PBEsol predicts that a two-dimensional (2D) nanosheet of Pt$_4$S$_5$SeTe$_2$ has a calculated direct gap E$_g$,dir of 0.981 eV.